First-principles data

Crystal & Symmetry & System & Method & Electron effective mass [m0] \\
\hline
InAlO3 & R3m & +2.4% biaxial strain in the (0001) plane & GGA-PBEsol & 0.25 \\